Computed values

## Mg14NiSn (Amm2)
r2SCAN results
average Bader volume of Mg: 13.7 Å³
average Bader volume of Ni: 49.3 Å³
average Bader volume of Sn: 48.5 Å³

## Cu2SnTe3 (Cc)
r2SCAN+rVV10 results
average Bader volume of Cu: 16.9 Å³
average Bader volume of Sn: 26.6 Å³
average Bader volume of Te: 36.3 Å³

## thortveitite-type magnesium pyroarsenate
r2SCAN results
average Bader volume of Mg: 5.0 Å³
average Bader volume of As: 7.0 Å³
average Bader volume of O: 15.2 Å³

## CdGa4P4S (R3m)
r2SCAN results
average Bader volume of Cd: 20.3 Å³
average Bader volume of Ga: 14.8 Å³
average Bader volume of P: 26.3 Å³
average Bader volume of S: 26.4 Å³

## Ca2Ga3Ir2Sn (Cm)
r2SCAN results
average Bader volume of Ca: 13.7 Å³
average Bader volume of Ir: 26.2 Å³
average Bader volume of Ga: 18.6 Å³
average Bader volume of Sn: 24.6 Å³

## CoP2Ta (Pnma)
r2SCAN results
average Bader volume of Ta: 12.5 Å³
average Bader volume of Co: 10.2 Å³
average Bader volume of P: 15.4 Å³

## C6H13Cl2NO (P-1)
r2SCAN+rVV10 results
average Bader volume of C: 7.9 Å³
average Bader volume of H: 5.6 Å³
average Bader volume of O: 14.1 Å³
average Bader volume of N: 8.5 Å³
average Bader volume of Cl: 33.0 Å³

## ScZr6In (P-6m2)
r2SCAN results
average Bader volume of Sc: 13.5 Å³
average Bader volume of Zr: 23.8 Å³
average Bader volume of In: 27.8 Å³

## InSY2 (R-3m)
r2SCAN+rVV10 results
average Bader volume of Y: 17.0 Å³
average Bader volume of In: 38.7 Å³
average Bader volume of S: 26.4 Å³

## YIrAl4 (Pmma)
r2SCAN results
average Bader volume of Y: 16.5 Å³
average Bader volume of Ir: 40.1 Å³
average Bader volume of Al: 13.0 Å³

## Li7NbO6 (R3)
r2SCAN results
average Bader volume of Li: 2.9 Å³
average Bader volume of Nb: 8.9 Å³
average Bader volume of O: 16.4 Å³

## MgTe8Tl4U3 (R-3m)
r2SCAN+rVV10 results
average Bader volume of Tl: 32.3 Å³
average Bader volume of Mg: 7.3 Å³
average Bader volume of U: 23.9 Å³
average Bader volume of Te: 43.0 Å³

## Mg2InSn3 (P4/mmm)
r2SCAN results
average Bader volume of Mg: 7.9 Å³
average Bader volume of In: 26.4 Å³
average Bader volume of Sn: 35.7 Å³

## Pd2Sc3Y2 (C2/m)
r2SCAN results
average Bader volume of Y: 21.5 Å³
average Bader volume of Sc: 17.7 Å³
average Bader volume of Pd: 34.9 Å³

## C28H32B2N8O2S4U (P-1)
r2SCAN+rVV10 results
average Bader volume of S: 29.1 Å³

## lithium cadmium borate (P-6)
r2SCAN results
average Bader volume of Li: 3.0 Å³
average Bader volume of Cd: 15.3 Å³
average Bader volume of B: 1.6 Å³
average Bader volume of O: 15.0 Å³

## ordered Mg0.75Zn0.25O (Cm)
r2SCAN results
average Bader volume of Mg: 5.0 Å³
average Bader volume of Zn: 10.8 Å³
average Bader volume of O: 17.1 Å³

## PbSbO2Br (Cmcm)
r2SCAN results
average Bader volume of Pb: 22.1 Å³
average Bader volume of Sb: 19.1 Å³
average Bader volume of O: 13.6 Å³
average Bader volume of Br: 32.6 Å³

## Cu2SnSeS2 (Cmc21)
r2SCAN results
average Bader volume of Cu: 14.3 Å³
average Bader volume of Sn: 20.1 Å³
average Bader volume of Se: 28.7 Å³
average Bader volume of S: 24.4 Å³

## CsDySe3Zn (Cmcm)
r2SCAN+rVV10 results
average Bader volume of Cs: 37.3 Å³
average Bader volume of Dy: 16.1 Å³
average Bader volume of Zn: 14.2 Å³
average Bader volume of Se: 36.4 Å³

## Al12Ca2Ir7 (P-6)
r2SCAN results
average Bader volume of Ca: 13.4 Å³
average Bader volume of Ir: 33.9 Å³
average Bader volume of Al: 6.4 Å³

## Ga3NO3 (P1)
r2SCAN results
average Bader volume of Ga: 9.1 Å³
average Bader volume of O: 15.0 Å³
average Bader volume of N: 17.8 Å³

## CuGaSc2 (Fm-3m)
r2SCAN results
average Bader volume of Sc: 11.8 Å³
average Bader volume of Cu: 21.8 Å³
average Bader volume of Ga: 26.2 Å³

## BaAg2SnTeS3 (P1)
r2SCAN+rVV10 results
average Bader volume of Ag: 21.9 Å³
average Bader volume of Ba: 27.3 Å³
average Bader volume of Sn: 18.7 Å³
average Bader volume of Te: 37.9 Å³
average Bader volume of S: 28.8 Å³

## BiRu2Y6 (Immm)
r2SCAN results
average Bader volume of Y: 21.3 Å³
average Bader volume of Ru: 33.8 Å³
average Bader volume of Bi: 45.9 Å³

## BaPb3Pt (I4mm)
r2SCAN results
average Bader volume of Ba: 29.5 Å³
average Bader volume of Pt: 28.8 Å³
average Bader volume of Pb: 30.6 Å³

## FrO8S2Tl (R-3)
r2SCAN results
average Bader volume of Fr: 41.2 Å³
average Bader volume of Tl: 15.2 Å³
average Bader volume of S: 3.6 Å³
average Bader volume of O: 16.3 Å³

## As3In3La10 (P-62m)
r2SCAN results
average Bader volume of La: 28.2 Å³
average Bader volume of In: 39.6 Å³
average Bader volume of As: 34.7 Å³

## Au7Ga (Fm-3m)
r2SCAN results
average Bader volume of Au: 17.9 Å³
average Bader volume of Ga: 13.3 Å³

## Al3Pd5 (Pbam)
r2SCAN results
average Bader volume of Pd: 19.0 Å³
average Bader volume of Al: 6.4 Å³

## AgS4 (C2/m)
r2SCAN+rVV10 results
average Bader volume of Ag: 20.8 Å³
average Bader volume of S: 24.2 Å³

## Rh4SiZn3 (I4/mmm)
r2SCAN results
average Bader volume of Rh: 15.8 Å³
average Bader volume of Zn: 10.2 Å³
average Bader volume of Si: 10.3 Å³